First-principles data

formula & symmetry & case & functional & remark & result \\
\hline
amorphous mixed oxide of indium, gallium and zinc in the atomic proportions 3:1:2 & - & Zn atom (bonded to 4 O; 3.56 Å from the defect) at an O vacancy with one H 2.8 Å away (charge -1; as H on metal; the missing O was bonded to 1 In, 1 Ga and 2 Zn; the metals nearest to the vacant site are Ga at 1.5 Å, In at 1.8 Å, Zn at 2.7 Å, Zn at 2.9 Å and Zn at 3.0 Å) & r²SCAN & not checked against measurements; a learned potential made the glass; it may ionize in a larger cell; metals trap two of the electrons, and in HSE06 such forms are almost never as stable as charge +1; without the cell's charged background, about 0.2 eV higher per unit of positive charge; with the core hole its sign may differ & initial-state zinc 1s core-electron binding energy minus its mean value in the film without defects 0.24 eV; initial-state Zn 1s core-level binding energy shift relative to the same atom in the defect-free structure 0.22 eV \\
adsorbate-free (0001) surface of the α polymorph of Al$_2$O$_3$ & - & band of the symmetric C-H stretch of CH3 bonded to Si (2 modes per cell) at the reacting site after the step SiMe2(NMe2)2 → SiMe2(NMe2)* + NMe2*, 1.4 nm² per periodic cell & PBEsol & other bonds also changed, which the equation doesn't show; the product may have lower forms & bond length averaged over the stretching bonds 1.105 Å \\
amorphous Ga-Zn oxide (Ga:Zn = 2:1) & - & O atom (neighbours Ga at 1.87 Å (which has 4 O), Ga at 1.91 Å (4 O), Zn at 1.94 Å (4 O); 2.72 Å from the defect) at an O vacancy holding one H (charge 0; as H on metal; the missing O was bonded to 2 Ga and 1 Zn; nearest metals Ga at 1.6 Å, Zn at 1.8 Å, Ga at 3.0 Å, Zn at 3.3 Å and Ga at 3.4 Å) & LAK on r2SCAN geometries & a learned potential made the glass; this form is never the stable one in HSE06 & s-orbital spin population in the atom's PAW sphere 0.013 electrons; atomic p spin population (PAW sphere) 0.075 electrons \\
polar orthorhombic (Pca21) Hf0.5Zr0.5O2 with Eu on 12.5% of the cation sites and compensating vacancies on 3.12% of the O sites & - & stress-free, one quasi-random Hf14Zr14Eu4O62 cell & r2SCAN+rVV10 & - & ECN(O) 3.3; average first-shell bond length of O 2.146 Å \\
gaseous ScCl3(PMe3)⁻ & - & doublet, anion of: trichloro(trimethylphosphine)scandium & ωB97X-D3(BJ) & - & widest angle at scandium between Sc–Cl and Sc–P bonds 138 deg \\
hexagonal La$_2$O$_3$ & - & C$_\text{O}$ center, total magnetization (μB): 2 for q = +2, 1 for q = +1 & HSE06 & one charge is never the lowest (negative U) & configuration coordinate displacement ΔQ for the +2/+1 transition 3.41 amu^½ Å; largest atomic displacement between the +2 and +1 charge states 0.28 Å \\
a free-standing (100) film of 6 cation layers cut from polar orthorhombic (Pca21) ZrO2 & - & polar axis c, with 2 H2O taken up on each face per 26 Å² cell & r2SCAN+rVV10 & not checked against measurements; the bare film is only metastable; sensitive to the arrangement of H & change in ionization potential relative to the bare film (from the bulk VBM, averaged over both surfaces) -1.49 eV \\
gaseous GaCl(OH) & - & name: chloro(hydroxo)gallium & binary-encounter-Bethe (BEB) theory on G0W0 levels//ωB97X-D3(BJ) & not checked against measurements & electron-impact TICS at 70 eV 8.40 Å²; electron-impact TICS at 100 eV 8.29 Å²; electron-impact TICS at 200 eV 6.88 Å²; electron-impact TICS at 500 eV 4.33 Å²; electron-impact TICS at 1000 eV 2.74 Å² \\
O-capped TiN(111), 1 ML O at next-layer N sites, H on one O in three & - & band of the antisymmetric Si-C stretch of CH3 bonded to Si (mixed with the rock of CH3 bonded to Si; 2 modes per cell) at the reacting site after the step O-H* + SiMe3(NMe2) → O-SiMe3* + HNMe2, 0.9 nm² per periodic cell & PBEsol & not checked against measurements; an idealized termination; the product may have lower forms & I$_{IR}$ per cell (E ⊥ surface) 0.0 km/mol \\
reaction Ni(tmeda)Cl2* → Ni(CH3N(CH2)CH2CH2N(CH3)CH3)Cl2* + H* on Al/Ni-terminated NiAl(110) precovered with 11.0 H per nm² & - & 1.64 nm² cell, tmeda: tetramethylethylenediamine & harmonic transition-state theory on RPBE//rev-vdW-DF2 & may be too fast, as any rise to the separated fragments isn't counted; may be bound too weakly, as this method favours another spin & log10 of the forward rate constant in s⁻¹ at 200 °C -7.9; log10 of the forward rate constant in s⁻¹ at 300 °C -4.4; log10 of the forward rate constant in s⁻¹ at 400 °C -2.0 \\
perovskite SrTiO3 with 6 Pb for Sr in 8 formula units & - & one quasi-random cell, stress-free, space group P4mm & r2SCAN+rVV10 & not checked against measurements & effective co-ordination number of strontium 11.0; maximum Sr displacement from the ideal position 0.24 Å; average bond length d$_{av}$ of Ti 1.925 Å; shortest Ti bond length 1.788 Å; effective co-ordination number of titanium 5.1; maximum Ti displacement from the ideal position 0.27 Å \\
monoclinic HfO$_2$ & - & Zr$_\text{Hf}$-La$_\text{Hf}$, charge 0, spin 1/2, about C1 symmetry, nucleus: Hf with 7 O at 2.02 to 2.46 Å, 2.04 Å from the atom with the most spin & PBEsol on HSE06 geometries & the isotropic part lacks core polarization & A$_{iso}$(¹⁷⁷Hf) -14.6 MHz; dipolar ¹⁷⁷Hf hyperfine coupling constant T (A∥ = a$_{iso}$ + 2T) -0.68 MHz \\
reaction HOCl + SiH$_2$(OH)(PH$_2$) → HCl + SiH$_2$(OH)(OPH$_2$) in aqueous solution & - & 1 M in pure H2O, no dissociation, no explicit solvent waters & ωB97M-V/C-PCM//B3LYP-D4 & checked against only a few measurements & ΔG at 25 °C -320.4 kJ/mol \\
CH$_2$OH* → CH$_2$* + OH* on the Al/Cu-terminated η2-CuAl(001) surface, indexed with b < c < a & - & - & rev-vdW-DF2 & this method missed its lab check & transition-state energy relative to the adsorbed reactant 0.70 eV \\
otherwise bare NiSi(010) slab (Pnma, with b the smallest lattice parameter) carrying 10.6 O adatoms per nm² & - & 1.13 nm² slab cell & rev-vdW-DF2//r2SCAN+rVV10 & a rebuilt layer, which a real surface needn't reach; the starting surface has a lower form & φ 6.01 eV; work function shift with respect to the unmodified surface 1.14 eV \\
amorphous indium-zinc oxide (2:1 In:Zn) & - & In atom (neighbours O at 2.10, 2.13, 2.16, 2.16, 2.22 and 2.54 Å; nearest metal In at 3.13 Å; 2.95 Å from the defect) at interstitial H (charge +1; as a hydroxyl; nearest metals In at 2.6 Å, Zn at 2.6 Å, In at 2.7 Å, In at 2.7 Å and In at 3.0 Å) & r²SCAN & not checked against measurements; a learned potential made the glass; includes a lasting rearrangement of the glass; without the cell's charged background, about 0.2 eV higher per unit of positive charge; with the core hole its sign may differ & initial-state indium 1s core-electron binding energy minus its mean value in the film without defects 0.00 eV; initial-state In 1s core-level binding energy shift relative to the same atom in the defect-free structure 0.24 eV \\
amorphous In-Ga-Zn oxide (In:Ga:Zn = 3:1:1) & - & O atom (bonded to 4 In at 2.05 to 2.31 Å), defect-free, quenched sample 5 & LAK on r2SCAN geometries & such values missed their lab check; a learned potential made the glass & ¹⁷O quadrupole coupling C_Q (eQV_zz/h) 1.92 MHz \\
one F atom replacing one O atom in amorphous In-Ga-Zn oxide (In:Ga:Zn atomic ratio 2:2:1) & - & - & HSE06 (relaxed in HSE06) & a learned potential made the glass; not checked against measurements; a lower hop is often missed; one hop doesn't show how mobile it is & SD of the lowest hop barrier over sites, F hopping at charge +1 0.47 eV \\
amorphous mixed oxide of indium, gallium and zinc in the atomic proportions 1:2:1 & - & H atom (neighbours Ga at 1.60 Å (which has 4 O), Ga at 2.05 Å (3 O); nearest O at 2.67 and 2.71 Å) at an O vacancy holding one H (charge -1; as H on metal; the missing O was bonded to 1 In and 2 Ga; nearest metals Ga at 1.7 Å, Ga at 2.1 Å, Ga at 2.5 Å, In at 3.2 Å and In at 3.4 Å) & HSE06 on r2SCAN geometries & such values missed their lab check, which had only other elements; a learned potential made the glass; metals trap two of the electrons, and in HSE06 such forms are almost never as stable as charge +1; includes a lasting rearrangement of the glass & ²H quadrupole coupling constant C_Q 0.077 MHz; quadrupolar asymmetry 0.13 \\
SiH$_3$CH$_3$ adsorbed on the silicon-terminated (112) face of tetragonal WSi$_2$ already covered with 12.9 oxygen atoms per square nanometer & - & slab cell with a surface area of 1.24 nm² & optB88-vdW//rev-vdW-DF2 & the same calculation in rev-vdW-DF2 missed its lab check on clean surfaces; the surface itself rearranges; may include a further rebuilding of the surface & ΔE$_{ads}$ (negative for stable adsorption) -0.69 eV \\
Pca2₁ Hf$_{0.5}$Zr$_{0.5}$O$_2$ with 12.5% Sc on cation sites, compensated by vacancies on 3.12% of O sites & - & (001) film with ε$_{xx}$ = ε$_{yy}$ = 0% in the film plane, one Hf$_{14}$Zr$_{14}$Sc$_4$O$_{62}$ SQS supercell, all polar units switched together via the tetragonal phase & LDA & the same calculation in r2SCAN+rVV10 missed its lab check; real films switch at far lower fields & intrinsic coercive field for forward switching, from the steepest slope of the energy path 5.4 MV/cm; ideal coercive field from the steepest point of the switching energy profile, backward 3.6 MV/cm \\
Cr/Ag(111) (single adatom, B step, triangular microfacet) & - & - & RPBE & - & step attachment energy at the ascending step edge, relative to the terrace (negative if bound to the step) -0.484 eV \\
cubic Y$_2$O$_3$ & Ia$\bar{3}$ & Hf$_\text{Y}$ center, q = 0, S = 1/2, 6-fold coordinated Y site with a mean O–Y distance of 2.28 Å, approximate C1 symmetry & r2SCAN on HSE06 geometries & - & total spin population on the Hf atoms 0.01 electrons; total spin population on the O atoms 0.40 electrons; total spin population on the Y atoms 0.60 electrons \\
surface reaction CCO_ads → CO_ads + C$_{ads}$ at the Al/Ru-terminated (110) surface of RuAl & - & - & rev-vdW-DF2 & not checked against measurements & energy of reaction with all species adsorbed separately -1.13 eV \\